We ran HSE06-D3(BJ)//r2SCAN+rVV10 on the etch step (*N)2(*NH)Hf(NH2) + HCl(g) → (*N)2(*NH)HfCl + NH3(g) (HCl replacing NH2; Hf in place of the reacting Si atom; the site also has a dative bond to *NH) on (0001) face of beta-Si₃N₄ carrying 6.0 NH₂ and 6.0 NH groups per square nanometer (simulation box with 1.50 nm² in-plane area) (remark: r2SCAN+rVV10 missed its lab check on barriers; a barrierless path may exist; a higher saddle may lie on the way; the saddle covers only a later part of the step; the saddle covers only part of the step; the saddle may be that of another motion) and found that its reverse barrier (from the adsorbed products) is 0.31 eV.

We ran r2SCAN+rVV10 on the removal of one surface atom as RhCl3(g) on initially unpassivated rhodium (100) surface with chlorine adsorbed to an areal density of 20.9 atoms/nm² (periodic surface cell, 1.15 nm² in area) (remark: not checked against measurements; a rebuilt layer, which a real surface needn't reach; an upper bound; r2SCAN+rVV10's magnetism here may be an artefact) and found that its removal energy (at the easiest site found, with any ligands taken from the surface) is 4.13 eV.